Compound, Symmetry, System, Theory, Heat of formation [eV per atom], lab value
orthorhombic FeAg24Sn7, "Imm2, no. 44", -, DFT (r2SCAN), 0.06, -
chalcopyrite silver selenogallate, -, -, HSEsol, -0.56, "formation enthalpy = -239.4 kJ/mol, or -0.6203 eV/atom (298 K, EMF)"
GdCl3, C2/m, -, r2SCAN+rVV10, -2.62, GdCl3 (P63/m): formation enthalpy = -1008 kJ/mol (298 K)
monoclinic Li2Zn2W2O9, "P21/c, no. 14", spin-paired calculation, DFT (r2SCAN), -2.19, -
tetragonal gadolinium molybdate, "P-421m, no. 113", -, r2SCAN+U, -2.59, -
rhombohedral Y3BiO6, "R-3, no. 148", -, DFT (r2SCAN), -3.15, -
hexagonal Ru4Ir3, "P63/mmc, no. 194", spin-paired calculation, DFT (r2SCAN), -0.03, -
infinite-layer SrCuO2, "P4/mmm, no. 123", -, DFT (r2SCAN), -1.93, -
BN, Fmm2, -, r2SCAN+rVV10, -1.41, "BN (hexagonal, P63/mmc): formation enthalpy = -254.4 kJ/mol, or -1.318 eV/atom (298 K)"
cubic vanadium metal, "Im-3m, no. 229", -, DFT (r2SCAN), 0.00, -
tetragonal Hg4BeSe5, "I-4, no. 82", -, r2SCANh, -0.41, -
trigonal In36TcTe18Se17, "P3m1, no. 156", -, r2SCAN+rVV10, -0.47, -
BaGe6, Cmcm, -, DFT (r2SCAN), -0.18, -
triclinic Mg3Al4Rh(HPO4)4(PO4)4·8H2O, "P1, no. 1", -, DFT (r2SCAN), -2.04, -
triclinic Ca3Ni4Cr(SO4)8, "P-1, no. 2", -, r2SCAN+U, -1.89, -
tetragonal UCu2Si2, "I4/mmm, no. 139", -, DFT (r2SCAN), -0.43, -
AgZn2InS4, I-4, -, DFT (r2SCAN), -0.77, -
Cd(C5H3O2N2)(N3), P21/c, -, DFT (r2SCAN), -0.13, -
tetragonal PmIr2P2, "P4/nmm, no. 129", -, DFT (r2SCAN), -1.12, -
tetragonal Pr2BeSb4, "P-4m2, no. 115", -, DFT (r2SCAN), -0.83, -
orthorhombic K2AuP, "Cmcm, no. 63", -, r2SCAN+rVV10, -0.58, -
cubic CaPd3O4, "Pm-3n, no. 223", -, DFT (r2SCAN), -1.36, -
triclinic Ca16Cr15WO48, "P-1, no. 2", -, r2SCAN+U, -2.68, -
orthorhombic Ca4CuGa3, "Amm2, no. 38", -, r2SCAN+rVV10, -0.40, -